Computed values

a collision-limit estimate on r²SCAN-D4//PBE0-D3(BJ) with Lindemann falloff run on gas-phase reaction Nb(CH3)3Cl2 → Nb(CH3)3Cl + Cl (remark: not checked against measurements) finished: log10(k_max / s⁻¹) at 300 °C in 100 Pa N2, with k_max an upper bound on the rate constant = -17.3
a collision-limit estimate on PBE0-D3(BJ) with Lindemann falloff run on gas-phase reaction NbCp(CO)4 → NbCp(CO)3 + CO (remark: not checked against measurements; a ground state's spin is unsure; the products need a change of spin) finished: log10(k_max / s⁻¹) at 300 °C in 100 Pa N2, with k_max an upper bound on the rate constant = 0.7
a collision-limit estimate on PBE0-D3(BJ) with Lindemann falloff run on the gas-phase reaction Rh2Cl2(PF3)4 → Rh2Cl2(PF3)3 + PF3 (remark: not checked against measurements) finished: log10(k_max / s⁻¹) at 300 °C in 100 Pa N2, with k_max an upper bound on the rate constant = -0.7
a collision-limit estimate on ωB97M(2)//PBE0-D3(BJ) with Lindemann falloff run on gas-phase reaction CH3C(CH3)NCHCH2 → CH3C(CH3)N + CH2CH (remark: not checked against measurements) finished: log10(k_max / s⁻¹) at 300 °C in 100 Pa N2, with k_max an upper bound on the rate constant = -14.3